Computed values

Q: What does HSE06@PBE give for Ge2SiN4 (Fd-3m) (-1.5% biaxial strain in the (001) plane)?
A: The computed smallest direct gap is 2.837 eV.

Task: estimate the PBE0 result for SiSn (#164) ([11-20] axis strained uniaxially by -2%) (remark: doubtful).
Answer: computed smallest direct gap 1.527 eV

Q: What does DD-RSH-CAM give for VAlO4 (#63)?
A: The computed smallest direct gap is 6.529 eV.

Q: What does HSE06 give for CdPbSTe (#160) (at 0.5 GPa)?
A: The computed smallest direct gap is 1.172 eV.